Calculations on MgRh4Se8 (0 0 1) in F-43m, no. 216 (10.4 Å film) with LDA yield a density of states within about 0.2 eV of the Fermi level of 0.606 states/eV per atom.
With PBEsol, we obtain for LaPdAuIn in R3m a density of states within about 0.2 eV of the Fermi level of 0.617 states/eV per atom, a mean Fermi velocity of 5.310 10⁵ m/s, a shear modulus (Hill average) of 27.55 GPa, a Young's modulus (Hill average) of 74.22 GPa, an elastic constant C11 of 136.0 GPa and an elastic constant C12 of 84.75 GPa.
With r2SCAN, we obtain for HfMn6Sn6 (10-11) in P6/mmm, no. 191 (8.2 Å film) a density of states within about 0.2 eV of the Fermi level of 0.535 states/eV per atom, a spin polarisation near the Fermi level of -29.32 % and a largest spin moment on one atom of 4.098 μB.
With LDA, we obtain for the (001) surface of V2Al3 in P4132 (6.6 Å film) a density of states within about 0.2 eV of the Fermi level of 0.966 states/eV per atom.
Calculations on MgSc3In (0 1 0) in Cmcm, no. 63 (10.3 Å film) with BEEF-vdW yield a density of states within about 0.2 eV of the Fermi level of 1.618 states/eV per atom.
With BEEF-vdW, we obtain for the (010) surface of LaCo2Ga5 in Immm (6.8 Å film) a density of states within about 0.2 eV of the Fermi level of 0.484 states/eV per atom.
Calculations on the (110) surface of Ti3TaNb in C2/m (12.8 Å film) with HSE06 yield a density of states within about 0.2 eV of the Fermi level of 1.016 states/eV per atom.
With N12, we obtain for Ni7Ge2Si (1 0 0) in I4/mmm, no. 139 (7.2 Å film) a density of states within about 0.2 eV of the Fermi level of 0.686 states/eV per atom.
With PBEsol, we obtain for VPdAu in I4mm, no. 107 a density of states within about 0.2 eV of the Fermi level of 0.997 states/eV per atom, a mean Fermi velocity of 3.370 10⁵ m/s, a shear modulus (Hill average) of 74.79 GPa, a Young's modulus (Hill average) of 199.5 GPa, an elastic constant C11 of 324.3 GPa and an elastic constant C12 of 116.8 GPa.
With PBEsol+SOC, we obtain for CaCo2P2 (1 0 0) in P4/nmm, no. 129 (3.8 Å film) a density of states within about 0.2 eV of the Fermi level of 0.834 states/eV per atom, a largest spin moment on one atom of 0.945 μB and a largest orbital moment on one atom, in size of 0.087 μB.
Calculations on V (1 1 1) in Im-3m, no. 229 (3.4 Å film) with r2SCAN yield a density of states within about 0.2 eV of the Fermi level of 0.926 states/eV per atom.
Calculations on MgAg8Sn2 (1 1 0) in C2/m, no. 12 (11.8 Å film) with HSE06 yield a density of states within about 0.2 eV of the Fermi level of 0.287 states/eV per atom.
Calculations on the (11-20) surface of VNiGa in P63/mmc (8.2 Å film) with HSE03 yield a density of states within about 0.2 eV of the Fermi level of 0.492 states/eV per atom.
With r2SCAN+SOC, we obtain for WMoGe2Si2 (0 1 0) in Amm2, no. 38 (6.9 Å film) (remark: doubtful) a density of states within about 0.2 eV of the Fermi level of 0.613 states/eV per atom.
Calculations on Sn3S3Se2Te in Cm, no. 8 with LDA yield a density of states within about 0.2 eV of the Fermi level of 0.100 states/eV per atom.
With optB86b-vdW, we obtain for LaNiCu2 (11-20) in R3m, no. 160 (8.2 Å film) a density of states within about 0.2 eV of the Fermi level of 0.651 states/eV per atom.
Calculations on a slab model of the (001) surface of RhPt3In (about 8 Å thick ({110} on the underlying tetragonal axes), with Ga for the outermost In) with rev-vdW-DF2 yield a density of states within about 0.2 eV of the Fermi level of 1.111 states/eV per atom.
With AM05, we obtain for Hf2Cu2Ga in P4/mbm a density of states within about 0.2 eV of the Fermi level of 0.560 states/eV per atom.
With BEEF-vdW, we obtain for a (110) film of Au2AgZn (about 10 Å thick, with In for the outermost Ag) (remark: doubtful) a density of states within about 0.2 eV of the Fermi level of 0.325 states/eV per atom.
With LDA, we obtain for Co2Cu2Al in I4/mmm a density of states within about 0.2 eV of the Fermi level of 1.124 states/eV per atom, a spin polarisation near the Fermi level of -57.65 % and a largest spin moment on one atom of 0.539 μB.
Calculations on Sc8Ta in I4/mmm, no. 139 with HSE03 yield a density of states within about 0.2 eV of the Fermi level of 1.036 states/eV per atom.
With HSEsol, we obtain for Hf2MoRu (1 1 0) in P4/mmm, no. 123 (4.6 Å film) a density of states within about 0.2 eV of the Fermi level of 0.919 states/eV per atom.
Calculations on RhPt8Al2 (0 0 1) in C2/m, no. 12 (11.8 Å film) with r2SCAN yield a density of states within about 0.2 eV of the Fermi level of 0.789 states/eV per atom.
With PBEsol, we obtain for SrLaZn2Si2 (11-20) in P-3m1, no. 164 (10.5 Å film) a density of states within about 0.2 eV of the Fermi level of 0.547 states/eV per atom.